Computed values

compound, symmetry, system, functional, remark, result
BH2N(C(CH3)(NCH3))(CH3) adsorbed at the (0001) facet of Ru, -, -, RPBE//rev-vdW-DF2, "the same calculation in rev-vdW-DF2 missed its lab check on binding energies; a lower, chelated state may have been missed", adsorption free energy in the harmonic approximation at 200 °C and 10 Pa 0.21 eV
"amorphous multicomponent oxide with In, Ga and Zn cations in a mole ratio of 1:2:1", -, "O atom (bonded to 2 Ga and 1 Zn at 1.85 to 2.07 Å), defect-free quenched configuration #6", HSE06 on r2SCAN geometries, such values missed their lab check; a learned potential made the glass, C_Q(¹⁷O) 4.80 MHz
CH3 on PF3-precovered Ir(111) (2.9 PF3/nm²), -, periodic surface cell of 1.03 square nanometres, r2SCAN+rVV10//rev-vdW-DF2, the same calculation in rev-vdW-DF2 missed its lab check on clean surfaces, Ead (negative = bound) -2.16 eV; ΔE_ads relative to the clean surface (positive = weaker adsorption) 0.00 eV
MgO, Fm-3m, "Li on Mg's site next to Ti on Mg's site, charge 0, spin 1/2, about Cs symmetry, nucleus: Ti with 6 O at 1.97 to 2.13 Å, part of the defect and with the most spin", r2SCAN on HSE06 geometries, not checked against measurements, CQ(⁴⁷Ti) 31.2 MHz
rutile-structured SnO2(110) after surface fluorination to 9.3 F/nm², -, "top Sn atom (originally bonded to 5 O and 1 F) carrying 2 N2H4, in-plane supercell area: 1.29 nm2", r2SCAN+rVV10, a state may be metastable; sensitive to the slab's thickness, q_Bader(Sn) 2.46 e; total ligand charge by Bader partitioning 0.47 e; outward displacement of the Sn atom 1.06 Å; length of the shortest bond between Sn and a surface atom 2.21 Å; remaining back-bond count of the Sn atom to the surface 4
c-diindium trioxide, -, "nearest-neighbor V_In–Hf_In pair, charge -1, spin 1/2, on the In site with 6 O at a mean 2.18 Å and the In site with 6 O at a mean 2.19 Å, about C1 symmetry, nucleus: O with 4 In at 2.16 to 2.22 Å, 2.66 Å from the atom with the most spin", hybrid DFT (HSE06), "this charge is never the stable one; the sign means little, as η is near 1", nuclear quadrupole coupling constant of ¹⁷O -1.35 MHz; EFG asymmetry parameter η 0.98
BaF2 surface with (111) orientation, -, "reaction Ba* + F* + Ga(NMe2)3(g) → Ba(NMe2)* + GaF(NMe2)2(g) at a top Ba atom (originally bonded to 7 F), in-plane supercell area: 1.48 nm2", r2SCAN+rVV10, not checked against measurements, ligand uptake energy (negative = exothermic) 1.49 eV
hydroxylated (-111)-oriented monoclinic HfO2 surface with 2.3 × 10¹⁴ terminal and 2.3 × 10¹⁴ bridging OH per cm², -, "band of the bend of OH bonded to two Hf (the higher in wavenumber of 2 such; one mode per cell) at the reacting site before the step O-H* + GaEt3 → O-GaEt2* + C2H6, slab model with a cell area of 1.3 nm²", rev-vdW-DF2, such values missed their lab check in r2SCAN+rVV10, harmonic normal-mode frequency 1080 cm-1
amorphous InGaZnO4 quenched at 3 K/ps, -, "O atom (bonded to 1 In, 1 Ga and 1 Zn; 3.02 Å from the defect) at an O vacancy holding one H (charge -1; as H on metal; the missing O was bonded to 1 In, 1 Ga and 1 Zn; nearest metals Zn at 1.7 Å, In at 2.0 Å, Ga at 2.6 Å, Ga at 3.4 Å and Ga at 3.6 Å)", DFT (r2SCAN), "such values missed their lab check; a learned potential made the glass; metals trap two of the electrons, and in HSE06 such forms are almost never as stable as charge +1", C_Q(¹⁷O) 5.36 MHz; EFG asymmetry parameter η 0.76
H-doped Σ13 (510)[001] symmetric tilt GB in fcc Cu, -, "interstitial solute, 3.07×10¹⁴ atoms/cm²", PBEsol + Landauer transport, the same calculation in r2SCAN missed its lab check on pure metals' clean boundaries; may not be converged, solute-induced increase in specific grain boundary resistance 0.072 fΩ m²; area-specific resistance 0.184 fΩ m²; mean electron reflectance 17.2 %; Landauer conductance per unit area 0.9377 ×10¹⁵ S/m²
aqueous deprotonation reaction [LaCl2(H2O)7]⁺ → [LaCl2(OH)(H2O)4] + H⁺ + 2 H2O, -, -, r2SCAN-D4/SMD//B3LYP-D4 with 12 explicit outer waters, the same calculation in ωB97M-V/SMD missed its lab check; the method's mean absolute error on like measurements is 2.6 log units; a species often fell apart among outer waters, "dissociation constant (pKa, 25 °C) 7.7"
an extra Ni atom in amorphous Hf2Si2O5N2, -, "charge 0, mean over cells", DFT (r2SCAN), a learned potential made the glass, Bader charge of nickel (Ni) at the beginning of the diffusion hop 0.17 e; total magnetization at the starting point of the migration path 0.0 μB; distance from Ni to its nearest atom at the start of migration 1.89 Å; elastic strain energy of the glass network at the start of migration 0.55 eV
gaseous RhH(SH)Cl3, -, -, r2SCAN-D4//ωB97X-D3(BJ), "the singlet is spin-contaminated, so the true gap may be twice this; a species has a lower, rearranged form", energy of the singlet state with respect to the triplet state 3.3 kJ mol⁻¹
wurtzite aluminium nitride, -, "nearest-neighbor V_Al–Y_Al pair, charge -1, spin 1, about Cs symmetry, nucleus: Y with 5 N at 2.10 to 2.59 Å, part of the defect, 4.19 Å from the atom with the most spin", hybrid DFT (HSE06), -, ∫(ρ↑ − ρ↓) dV over the atom's Voronoi cell 0.004 electrons; p-projected spin magnetization within the atom's PAW sphere 0.004 electrons; d contribution to the site's PAW-sphere spin magnetisation 0.005 electrons; Nf↑ − Nf↓ in the atom's PAW sphere 0.001 electrons
monoclinic zirconium(IV) oxide, -, "nearest-neighbor Si_Zr–Nb_Zr pair, charge +1, atom: Si with 4 O at 1.64 to 1.71 Å, part of the defect", PBEsol ΔSCF on r2SCAN geometries, such values missed their lab check; the frozen core may make Si's shifts 10 to 20% too large, Si 2p BE shift referenced to the silicon-on-zirconium defect with charge 0 0.04 eV
cation-terminated In0.5Ga0.5As(001) capped with Al2O3, -, Al atom (bonded to 5 O at 1.83 to 1.95 Å and 1 F at 2.10 Å; bonded to the added F; 2.3 Å into the amorphous Al2O3 from the interface) at a Ga dangling bond (backed by two As and one O) with added F (charge 0; at the interface) in a stack, hybrid DFT (HSE06), one small model of the interface; the alloy is an ordered stand-in, q_IAO(Al) in the ground state 1.31 e